Simulation summary

| crystal | symmetry | theory | modulus of rigidity [GPa] | Young's modulus (Y) [GPa] |
|---|---|---|---|---|
| RbKMgSiTe₂Se₂ | Cmm2, No. 35 | r²SCAN+rVV10 | 13 | 32 |
| ZrTaC2 | R-3m | PBEsol | 208 | 504 |